Calculated properties

r2SCAN+rVV10 with HSE06 band edges gives 1L-SnSe2/1L-TeO2 (remark: this method failed a lab check: barrier for holes) a hole barrier from the lower sheet into the upper of -0.133 eV.
r2SCAN+rVV10 with HSE06 band edges predicts that SnS on GeS (remark: this method failed a lab check: barrier for holes) has a hole barrier from the lower sheet into the upper of -0.346 eV.
r2SCAN+rVV10 with HSE06 band edges predicts that 1L-GaS/1L-GeH (remark: this method failed a lab check: barrier for holes) has a hole barrier from the lower sheet into the upper of 1.704 eV.
r2SCAN+rVV10 with HSE06 band edges predicts that ZrNCl on PtSe2 (remark: this method failed a lab check: barrier for holes) has a hole barrier from the lower sheet into the upper of 1.571 eV.
r2SCAN+rVV10 with HSE06 band edges gives 1L-HfNI/1L-HfNCl (remark: this method failed a lab check: barrier for holes) a hole barrier from the lower sheet into the upper of -2.280 eV.
r2SCAN+rVV10 with HSE06 band edges gives Mo0.5W0.5Te2 on ZrSeS (remark: unreliable, as it has next to no gap; this method failed a lab check: barrier for holes) a hole barrier from the lower sheet into the upper of -1.202 eV.
r2SCAN+rVV10 with HSE06 band edges predicts that 1L-WTeS/1L-Mo0.5W0.5Te2 (remark: this method failed a lab check: barrier for holes) has a hole barrier from the lower sheet into the upper of 1.028 eV.
r2SCAN+rVV10 with HSE06 band edges predicts that 1L-Mo0.75W0.25Se2/1L-WSSe (remark: this method failed a lab check: barrier for holes) has a hole barrier from the lower sheet into the upper of 0.285 eV.